Compound  System  Functional  Remark  Energy of mixing from MgI2 and MgBr2 as such sheets [meV/atom]
ordered MgI₀.₇₅Br₁.₂₅  2D slab  LDA  doubtful: the cell and its end members may not have kept one structure  9.575